First-principles data

- the aqueous cleavage of the Si-H bond of SiH2(SiH3)-H (a cluster model of silicon) by acid hydrolysis with H3O⁺, 3 further explicit waters, etchant at 1 mol/L, direct path with no adduct: ωB97M-V/SMD//B3LYP-D4 (remark: this method missed its lab check; a structure keeps a stray imaginary mode; probably too high, as the hydronium must stay beside the bond) ΔE_elec of the product complex vs. separated reactants -39.9 kJ mol⁻¹
- one hafnium atom on free-standing graphene with a six-atom hole (one ring) whose 6 rim atoms each carry one fluorine atom: RPBE on r²SCAN+rVV10 geometries (remark: the same calculation in r2SCAN+rVV10 missed its lab check) relative energy of the permeation transition state (reference: isolated atom) -0.99 eV, energy change from an adatom on the pristine sheet to the transition state for crossing the sheet -0.10 eV